DFT results

the gas-phase ligand exchange InCl3 + Al(CH3)3 → In(CH3)Cl2 + Al(CH3)2Cl | ωB97M-V//ωB97X-D3(BJ) (remark: not checked against measurements) | reaction enthalpy ΔH<sub>r</sub> (298 K): -72.4 kJ mol⁻¹ | reaction Gibbs free energy (T = 100 °C, p = 1 bar): -79.4 kJ mol⁻¹ | reaction Gibbs free energy (T = 200 °C, p = 1 bar): -81.3 kJ mol⁻¹ | reaction Gibbs free energy (T = 300 °C, p = 1 bar): -83.2 kJ mol⁻¹ | reaction Gibbs free energy (T = 400 °C, p = 1 bar): -85.0 kJ mol⁻¹
gas-phase reaction Rh(MeCp)(CO)2 + NH3 → Rh(NH2)(CO)2 + MeCpH | ωB97M-V//PBE0-D3(BJ) (remark: not checked against measurements) | ΔrH(298 K): 187.8 kJ mol⁻¹ | ΔG (298 K, 1 bar): 176 kJ mol⁻¹ | ΔG (500 K, 1 bar): 167 kJ mol⁻¹ | ΔG (700 K, 1 bar): 158 kJ mol⁻¹